{"compound": "aqueous cleavage of the Si-P bond of Si(OH)3-PH2 (a cluster model of phosphorus-doped silicon) by F⁻", "system": "extra explicit waters: 3, etchant: 1 M, mechanism: associative", "method": "ωB97M-V/SMD//B3LYP-D4", "remark": "this method missed its lab check", "electronic energy ΔE of the product complex referenced to the free reactants [kJ mol⁻¹]": -112.4}
{"compound": "wet-etch step in which HF in water breaks the Si-O bond of the SiO2 cluster model Si(OH)2F-OSiH3", "system": "extra explicit waters: 2, etchant: 1 M, mechanism: associative", "method": "ωB97M-V/SMD//B3LYP-D4", "remark": "this method missed its lab check", "electronic energy ΔE of the product complex referenced to the free reactants [kJ mol⁻¹]": -45.0}
{"compound": "silicon–oxygen bond rupture by the combined action of HF and HCl in water for the Si(CH3)2(OH)–OSiH3 cluster representing a low-k organosilicate", "system": "associative reaction path, 1 M etchant as a preformed complex, 3 added explicit waters", "method": "ωB97M-V/SMD//B3LYP-D4", "remark": "this method missed its lab check", "electronic energy ΔE of the product complex referenced to the free reactants [kJ mol⁻¹]": -68.6}
{"compound": "NH4⁺-assisted cleavage by F⁻ of the Si–Ge bond in a Si(OH)3-GeH3 cluster representing SiGe in water", "system": "associative reaction path, 1 M etchant as a preformed complex, 3 added explicit waters", "method": "ωB97M-V/SMD//B3LYP-D4", "remark": "this method missed its lab check", "electronic energy ΔE of the product complex referenced to the free reactants [kJ mol⁻¹]": -133.3}
{"compound": "the aqueous cleavage of the Ta-N bond of TaO(OH)2-NHTaO(OH)2 (a cluster model of the oxidised surface of a nitride of Ta) by water", "system": "3 further explicit waters, in pure water, hydrolysis", "method": "ωB97M-V/SMD//B3LYP-D4", "remark": "this method missed its lab check; includes the metal's uptake of water; the metal may hold too few waters; forms with a further bridge, which can be much lower, were left out", "electronic energy ΔE of the product complex referenced to the free reactants [kJ mol⁻¹]": -224.5}
{"compound": "reaction of the NH2O⁻ anion with GeH(OH)2–SiH3 (model compound for SiGe) that cleaves the Ge–Si linkage in water", "system": "extra explicit waters: 3, etchant: 1 M, mechanism: associative", "method": "ωB97M-V/SMD//B3LYP-D4", "remark": "this method missed its lab check", "electronic energy ΔE of the product complex referenced to the free reactants [kJ mol⁻¹]": -77.4}
{"compound": "Si–Si bond cleavage by aqueous NH2O⁻ at the (111)-like SiF-Si corner site of the H-terminated Si10 cage cluster", "system": "extra explicit waters: 3, etchant: 1 M, mechanism: associative", "method": "ωB97M-V/SMD//B3LYP-D4", "remark": "this method missed its lab check", "electronic energy ΔE of the product complex referenced to the free reactants [kJ mol⁻¹]": -180.0}
{"compound": "aqueous cleavage of the Si-Si bond of SiH(OH)-Si on an edge of a ten-atom silicon cage capped with H, as on a (100) face (a cluster model of silicon), by water (helped by H3PO4)", "system": "extra explicit waters: 3, etchant: 1 M, mechanism: associative", "method": "ωB97M-V/SMD//B3LYP-D4", "remark": "this method missed its lab check", "electronic energy ΔE of the product complex referenced to the free reactants [kJ mol⁻¹]": -107.2}
{"compound": "reaction of the OH⁻ anion with WO2(OH)–OWO2OH (model compound for WO3) that cleaves the W–O linkage in water", "system": "1 M etchant, +3 explicit H2O, hydrolytic cleavage", "method": "ωB97M-V/SMD//B3LYP-D4", "remark": "this method missed its lab check; includes the metal's uptake of water; the metal may hold too few waters; forms with a further bridge, which can be much lower, were left out", "electronic energy ΔE of the product complex referenced to the free reactants [kJ mol⁻¹]": -185.5}
{"compound": "HF–HCl mixed-etchant cleavage of the Si-O bond of Si(OH)F2-OH in aqueous solution", "system": "associative reaction path, 1 M etchant as a preformed complex, 3 added explicit waters", "method": "ωB97M-V/SMD//B3LYP-D4", "remark": "this method missed its lab check", "electronic energy ΔE of the product complex referenced to the free reactants [kJ mol⁻¹]": -59.9}
{"compound": "H3O⁺-assisted cleavage of the Ga–O bond by HF in water for the Ga(OH)F(H2O)-OGa(OH)2(H2O) cluster model of Ga2O3", "system": "pathway with the new ligand coordinating to the metal first, 3 additional explicit waters, preformed etchant complex at 1 mol/L", "method": "ωB97M-V/SMD//B3LYP-D4", "remark": "this method missed its lab check; includes the metal's uptake of water; the metal may hold too few waters; forms with a further bridge, which can be much lower, were left out", "electronic energy ΔE of the product complex referenced to the free reactants [kJ mol⁻¹]": -149.8}
{"compound": "the aqueous cleavage of the Si-Ge bond of Si(GeH3)(OH)2-GeH3 (a cluster model of SiGe) by F⁻", "system": "2 further explicit waters, etchant at 1 mol/L, associative path", "method": "ωB97M-V/SMD//B3LYP-D4", "remark": "this method missed its lab check", "electronic energy ΔE of the product complex referenced to the free reactants [kJ mol⁻¹]": -131.9}
{"compound": "H3PO4-assisted hydrolysis of the Si-O bond of Si(C2H5)(OH)2-OSiH3 in water (cluster model of a low-k film or silane monolayer)", "system": "extra explicit waters: 3, etchant: 1 M, mechanism: associative", "method": "ωB97M-V/SMD//B3LYP-D4", "remark": "this method missed its lab check", "electronic energy ΔE of the product complex referenced to the free reactants [kJ mol⁻¹]": -26.2}
{"compound": "the aqueous cleavage of the Si-Si bond of SiH(OSiH3)(SiH3)-SiH3 (a cluster model of silicon's native oxide) by HF2⁻ with NH4⁺", "system": "3 further explicit waters, etchant at 1 mol/L, its parts already together, associative path", "method": "ωB97M-V/SMD//B3LYP-D4", "remark": "this method missed its lab check", "electronic energy ΔE of the product complex referenced to the free reactants [kJ mol⁻¹]": -159.6}